orthorhombic Rh3Ca2Si5 (Ibam, No. 72), (211) surface / r2SCAN (remark: perhaps lowered by a distortion) / surface energy 1.29 J/m^2
body-centered cubic potassium, (310) surface / r2SCAN / surface energy 0.13 J/m^2 [experiment: K (bcc, Im-3m): mean surface energy 0.149 J/m²]
orthorhombic PdNiTe (Pnma, No. 62), (210) surface, spin polarization neglected / PBEsol / surface energy 0.94 J/m^2
orthorhombic Al4Au4Sr3 (Immm, No. 71), (110) surface / r2SCAN / surface energy 0.75 J/m^2